DFT results

- monoclinic SrNb₇Mo₂NS₁₇ (space group Cm): r2SCAN largest atomic magnetic moment 0.29 μB, magnetization 0.00 T, Fermi-level spin polarization magnitude 0.00 %, lowest energy among non-FM spin configurations, referenced to FM -4 meV per magnetic atom
- hexagonal Ni₂₁In₁₄Sn₅Sb₂ (space group P6/mmm): r2SCAN heat of formation -0.20 eV per atom
- rock-salt ZrS (space group Fm3̄m): r2SCAN net spin moment 0.00 Bohr magnetons per atom
- cubic Sr₈NiFe₆RhO₂₄ (space group Pm3̄m): r²SCAN, quasi-harmonic to first order average linear CTE at 300 K (r2SCAN) 13.8 10⁻⁶/K, mean αL (r²SCAN, 300–1000 K) 15.4 10⁻⁶/K, r2SCAN Grüneisen parameter γ at 300 K 2.11, r2SCAN thermal pressure coefficient at 300 K 6.48 MPa/K
- trigonal Ca₂₀PbHgSn₆As₆Se₁₈ (space group P3̄1m): PBEsol average volume per atom 26.2 Å^3/atom
- Co2MnGe (space group Fm-3m): r2SCAN average volume per atom 11.5 Å^3/atom
- orthorhombic Sr₃TeS₂ (space group Immm): r²SCAN+rVV10 density 4.13 g/cm^3, signed distance to the hull of all other phases (positive above) 55 meV/atom, cohesive energy 4.70 eV per atom
- triclinic Bi₇Ta₃O₁₈ (space group P1): HSE06 theoretical bandgap energy 3.66 eV